Calculated properties

Calculations on monoclinic SnSi4C5 [Cm, No. 8] with PET-MAD-S 1.6 (machine-learned potential) yield a formation energy from the elements of -0.06 eV per atom.
Calculations on CsCuH4SO5 [Cm] with MACE-MPA-0 (machine-learned potential) yield a formation energy from the elements of -1.26 eV per atom.